| Crystal | Symmetry | System | Method | Remark | EA [eV] |
|---|---|---|---|---|---|
| CdSnO3 | P21/m | (010) surface, 11.4 Å film | SCAN | - | 4.86 |
| Sr2ZnPAs | P21/m | (100) surface, 7.0 Å film | SOGGA | - | 2.63 |
| LiHTe (110) surface | Pmc21 | 11.2-Å-thick slab | HSE06 | - | 2.27 |
| Ag2CdSiTe4 (100) surface | I-42m | 6.3-Å-thick slab | HSE06 | - | 3.37 |
| InGa3AlP5 (010) surface | Cm | 5.9-Å-thick slab | MS-B86bl | - | 4.70 |
| Rb2NaRhBr6 (11-20) surface | P-3m1 | 11.0-Å-thick slab | HSE12s | - | 3.99 |
| titanium diselenide (TiSe2) | Fd-3m | (001) surface, 12.6-Å-thick slab | HSE06 | - | 5.48 |
| InGa5TeSe5 | - | neutral selenium vacancy defect (site 1 of 5) in a sheet, periodic cell with 36 atoms | PBEsol | doubtful | 4.62 |
| Mg2GeSi2O8 (001) surface | C2/m | 22.9-Å-thick slab | PBEsol | - | 4.13 |
| BaGaTaO5 (110) surface | C2/c | 10.7-Å-thick slab | HSE06 | - | 1.08 |
| In4Se3S | - | atomically thin sheet | r2SCAN | doubtful | 4.27 |
| K4HgP2 (11-20) surface | R-3m | 5.6-Å-thick slab | PBE0@PBE | - | 1.17 |
| Cs2PbCl2At2 (100) surface | I4/mmm | 5.7-Å-thick slab | HSE06 | - | 2.14 |
| InAl4P4As (100) surface | Imm2 | 7.9-Å-thick slab | PBEsol | - | 4.36 |
| CsAsH2 (010) surface | Cm | 14.8-Å-thick slab | SCAN+rVV10 | - | 1.45 |
| BeZnTe2 | I-42d | (110) surface, 4.1 Å film | TM | - | 2.90 |
| lithium azide (LiN3) | C2/m | (010) surface, 9.9 Å film | HISS | - | 1.33 |
| GeTe | - | sheet | LDA | - | 3.70 |
| InSbSe | Pm | atomically thin sheet, 2-layer-thick film | HSE06+D3 | doubtful | 3.57 |
| Ba2CdAsBi (110) surface | Cmc21 | 13.7-Å-thick slab | LDA | - | 1.87 |
| KAlTi2O6 (110) surface | C2/c | 13.5-Å-thick slab | r2SCAN | - | 2.01 |
| Fr2Te3 (110) surface | Cmc21 | 6.9-Å-thick slab | r2SCAN | - | 2.68 |
| Sr6S5Se (010) surface | C2/m | 6.4-Å-thick slab | HSE06 | - | 2.09 |
| HgZnTe2 (110) surface | I-42d | 11.1-Å-thick slab | HSE12s | - | 3.78 |